Simulation summary

compound, space group, method, result
MnSr2BaSe4, Cmcm, r2SCAN+rVV10, shortest Mn–Se bond length 2.49 Å; shortest Sr–Se bond length 3.01 Å; shortest Ba–Se bond length 3.36 Å
SnCuYSe2S, Cmcm, r²SCAN, VB1–VB2 splitting 0.07 eV
NaPuC2O6, Pmc21, r2SCAN+U, calculated bandgap 1.91 eV
Pt2PdCr, P4/mmm, r²SCAN, ΔH_f -0.34 eV atom⁻¹
NiFe12Ge3, Pm-3m, r²SCAN, nearest-neighbour spacing d(Fe–Fe) 2.47 Å; shortest Fe–Ge bond length 2.51 Å; shortest Fe–Ni bond length 2.52 Å
Pt4Rh3, Immm, r²SCAN, ΔH_f -0.02 eV atom⁻¹
VNpBa2O6, C2/m, r2SCAN+U, ΔH_f -3.14 eV atom⁻¹
OsCs5O6, C2/m, r²SCAN, net spin moment 0.00 μB per atom
Cu3Er2CsS5, Cmcm, r²SCAN, principal EFG component V_zz at the Cs site 10.1 ×10²¹ V/m²; quadrupole asymmetry parameter for cesium 0.57; size of the Cs NMR quadrupolar coupling C_Q 0.839 MHz; highest-frequency Cs NQR line 0.174 MHz
NaNbO3 (sodium niobate), Pmn21, r²SCAN, average electron effective mass 0.71 m₀
Cu2Sr2SbAs, P-6m2, r²SCAN, size of the Sb NMR quadrupolar coupling C_Q 4.29 MHz; highest-frequency Sb NQR line 1.29 MHz; principal EFG component V_zz at the As site -8.30 ×10²¹ V/m²; quadrupole asymmetry parameter for arsenic 0.00; size of the As NMR quadrupolar coupling C_Q 62.4 MHz; highest-frequency As NQR line 31.2 MHz
ZrPaSe4, C2/m, HSE, size of the largest magnetic moment inside any protactinium atomic sphere 0.92 μB